First-principles data

Rh6MnCr (P4/mmm), vanadium dopant on a Cr site, 1 in 4 / r²SCAN / N(E) within ~0.4 eV of EF: 0.994 states/eV per atom / DOS spin polarization near EF: 26.12 % / total spin moment ms of the cell: 16.91 μB / maximum site-projected spin moment: 3.621 μB